First-principles data

interfacial Pb migration in Si(110)/SiO2 at ε = +4.0% (model A, O–Si⁴⁺–O path around site 8, θ(Si–O–Si) = 129° and 153°) by PET-MAD (a learned potential) → formation energy relative to the atom in crystalline Si 2.00 eV, energy change in the hop -0.751 eV